{"formula": "diamond (carbon)", "case": "substitutional vanadium impurity, charge 0, spin 1/2, about D2d symmetry, nucleus: C with 3 C at 1.50 to 1.51 Å and 1 V at 1.81 Å, 1.81 Å from the atom with the most spin, mean of 4 alike", "xc": "PBEsol on HSE06 geometries", "remark": "not a gapped ground state in this method", "carbon-13 contact hyperfine coupling [MHz]": -12.7, "dipolar ¹³C hyperfine coupling constant T (A∥ = a_iso + 2T) [MHz]": -0.48, "Voronoi spin population of the atom [electrons]": 0.004}
{"formula": "4H-SiC", "sg": "P63mc", "case": "Ag on Si's site, 4H polytype, charge 0, spin 3/2, on the hexagonal site of Si, about C3v symmetry, nucleus: C with 4 Si at 1.87 to 1.89 Å, 4.78 Å from the atom with the most spin, mean of 6 alike", "xc": "HSE", "carbon-13 contact hyperfine coupling [MHz]": 4.28, "dipolar ¹³C hyperfine coupling constant T (A∥ = a_iso + 2T) [MHz]": 1.63, "Voronoi spin population of the atom [electrons]": 0.042, "net s-electron spin within the atom's projector augmented-wave sphere [electrons]": 0.003, "atomic p spin population ρp (PAW sphere) [electrons]": 0.025}
{"formula": "alpha-quartz silica", "sg": "No. 154", "case": "defect pair of potassium in an interstitial position and a carbon substitutional on oxygen, charge 0, spin 1/2, about C1 symmetry, nucleus: C with 3 Si at 1.82 to 1.84 Å, part of the defect and with the most spin", "xc": "r2SCAN on HSE06 geometries", "remark": "in a test radical the isotropic part was over 25% off the all-electron value", "carbon-13 contact hyperfine coupling [MHz]": 117, "dipolar ¹³C hyperfine coupling constant T (A∥ = a_iso + 2T) [MHz]": 69.4}
{"formula": "AlN (aluminum nitride)", "case": "defect pair of a hafnium substitutional on aluminum and a carbon substitutional on nitrogen, charge +1, spin 1/2, about C3v symmetry, nucleus: C with 3 Al at 1.97 Å and 1 Hf at 2.09 Å, part of the defect and with the most spin", "xc": "PBEsol on HSE06 geometries", "carbon-13 contact hyperfine coupling [MHz]": 54.3, "dipolar ¹³C hyperfine coupling constant T (A∥ = a_iso + 2T) [MHz]": 50.5, "Voronoi spin population of the atom [electrons]": 0.561}